DFT (PBE) run on rhombohedral Li₂Ag₄PtNi (No. 166) finished: density of states within about 0.2 eV of the Fermi level = 0.362 states/eV per atom
DFT (PBEsol) run on Fe2CoNi (P4/mmm), +1% biaxial strain in the (001) plane, other dimensions held finished: density of states within about 0.2 eV of the Fermi level = 1.099 states/eV per atom, mean Fermi velocity = 2.918 10⁵ m/s, spin polarisation near the Fermi level = -7.30 %, largest spin moment on one atom = 2.353 μB